{"compound": "ordered Sr₀.₅Ca₀.₅F₂", "space_group": "P4/mmm", "system": "(001) plane strained biaxially by -2%", "method": "r2SCAN", "calculated energy band gap [eV]": 7.68}
{"compound": "Ca₃MgFe₂O₉ (calcium magnesium iron oxide)", "space_group": "P-3m1", "method": "HSE06", "crystal density [g/cm^3]": 4.157, "mean nearest-neighbour (NN) spacing [angstrom]": 1.968, "lattice parameter a [angstrom]": 5.295, "c lattice constant [angstrom]": 6.585, "mean distance between the calcium site and the 12 closest atoms [angstrom]": 2.663}